First-principles data

## ordered Mg₀.₅Zn₀.₅Cl₂ (C2/m), gallium at the zinc position, x_Ga = 16.7%
PBE+D3(BJ) results
cell length a: 11.88 Å
b: 3.602 Å
lattice constant c: 6.234 Å
⟨dNN⟩ (dopant site, 6-fold coordination): 2.591 Å
atomic volume change ΔΩ/Ω0: 1.185 %